Simulation summary

formula  case  method  remark  result
amorphous Ga-Zn-O with Ga:Zn = 1:1  O atom (neighbours Ga at 1.80 Å (which has 4 O), Zn at 1.95 Å (4 O), Zn at 1.98 Å (4 O); 3.4 Å from the defect) at an O vacancy (charge 0; the missing O was bonded to 2 Ga and 1 Zn; nearest metals Ga at 1.5 Å, Ga at 1.7 Å, Zn at 2.5 Å, Ga at 3.5 Å and Ga at 3.8 Å)  r2SCAN with half a core hole  such values missed their lab check; a learned potential made the glass  E_onset(with defect) − E_onset(without defect) for the same atom's O K-edge absorption -0.36 eV; shift of the intensity-weighted mean energy of the O K-edge absorption vs. the same atom with the defect absent 0.10 eV
Si dangling bond (backed by one Ge, one O and one Si) with added F near the interface of SiO2 on Si0.5Ge0.5(001) strained to Si  within Si0.5Ge0.5, 0.7 Å from interface no. 2  HISS  one site in one model; shallow levels aren't counted; a lower structure may be missing  defect charge q stable over the whole Si0.5Ge0.5 bandgap 0.00 e
substitutional Si on the C site near the SiO2/4H-SiC(11-20) interface  in 4H-SiC, d = 6.8 Å from interface 1, site CN = 4 (Si)  TASK  one site in one model; shallow levels aren't counted  stable charge state at the VBM of 4H-SiC 1 e; q at EF = E_CBM (4H-SiC) 0.00 e
amorphous InGaZnO_x (In/Ga/Zn molar ratio 1/1/2)  O atom (bonded to 2 In and 1 Zn; to 2 In and 2 Zn without the defect; 2.23 Å from the defect) at an O vacancy (charge +2; the missing O was bonded to 2 In and 1 Ga; nearest metals In at 2.3 Å, In at 2.3 Å, Ga at 3.2 Å, Ga at 3.3 Å and Ga at 3.3 Å)  LAK on r2SCAN geometries  such values missed their lab check; a learned potential made the glass; includes a lasting rearrangement of the glass  C_Q(¹⁷O) 5.86 MHz
amorphous InGaZnO_x (In/Ga/Zn molar ratio 4/1/1)  O atom (neighbours In at 2.11 Å (which has 5 O), In at 2.21 Å (6 O), In at 2.36 Å (6 O), In at 2.45 Å (4 O); 3.62 Å from the defect) at an O vacancy holding one H (charge -1; as H on metal; the missing O was bonded to 1 In and 2 Ga; nearest metals Ga at 1.6 Å, In at 1.7 Å, Ga at 2.1 Å, In at 3.5 Å and In at 3.6 Å)  r2SCAN  such values missed their lab check; a learned potential made the glass; it may ionize in a larger cell; metals trap two of the electrons, and in HSE06 such forms are almost never as stable as charge +1  C_Q(¹⁷O) -1.76 MHz; asymmetry parameter of the nuclear quadrupole interaction 0.61
one yttrium atom on free-standing monolayer 1H-MoSe2 with a vacancy of one molybdenum and three of its selenium neighbours (cut from the upper face)  -  rev-vdW-DF2 on r2SCAN+rVV10 geometries  not checked against measurements; assumes that the spin changes freely; leaving the opening costs more  activation energy for passing through the sheet from above, starting from the landing site 0.70 eV; out-of-plane diffusion barrier across the sheet from the bottom side, from the landing site 0.30 eV; penetration barrier through the sheet from the most stable site 0.93 eV
GaN (0001) face covered with adsorbed hydrogen  reaction N2H4(g) + H* → N2H3* + H2(g) (exchange with a surface group; the molecule's H atom bonds to the surface group's H atom, and the rest of the molecule stays on the surface) at a surface Ga atom, H coverage of 3/4 monolayer, surface supercell of 1.05 nm²  HSE06-D3(BJ)//r2SCAN+rVV10  not checked against measurements  energy of adsorption before reaction, with negative values for bound states -1.92 eV; reaction energy from separated reactants to separated products -1.24 eV; reaction energy from separated reactants to adsorbed products, before desorption -1.47 eV; desorption energy of the volatile product 0.23 eV
gas-phase ion-pair formation e⁻ + InMe2(tBu) → InMe2⁻ + tBu⁺ + e⁻  -  CCSD(T)//ωB97X-D3(BJ)  not checked against measurements  thermochemical threshold Eth(0 K) 7.78 eV
gas-phase protonolysis TS for ZrCl2F2 + HF → ZrClF3 + HCl  singlet pathway  ωB97X-D3(BJ)  -  imaginary frequency magnitude 466 cm-1; Hirshfeld partial charge summed over the first reactant's atoms 0.05 e
an intermediate of the gas-phase ligand exchange Pt(CH2CHCH2)2 + SiH3N(CH3)2 → Pt(CH2CHCH2)(N(CH3)2) + SiH3CH2CHCH2  singlet, with both the old and the new bonds  PW6B95-D3(BJ)//ωB97X-D3(BJ)  not checked against measurements  relative enthalpy at 298 K (vs. separated reactants) 49.5 kJ/mol
NH* decomposition into H* and N* on the Al-terminated (110) surface of D0₂₃-structured ZrAl3  -  r2SCAN+rVV10//rev-vdW-DF2  not checked against measurements  reaction energy with each species adsorbed separately 0.25 eV
amorphous In-Zn-O with In:Zn = 1:2  9 O atoms (those within 4 Å of the defect) at interstitial H (charge -1; as H on metal; nearest metals Zn at 1.6 Å, In at 2.2 Å, Zn at 2.4 Å, In at 3.1 Å and Zn at 3.1 Å)  r2SCAN  not checked against measurements; a learned potential made the glass; usually not the lowest form at this charge; without the cell's charged background, about 0.2 eV higher per unit of positive charge  mean initial-state O 1s core-level shift (CLS) in binding energy vs. the same atoms without the defect -0.02 eV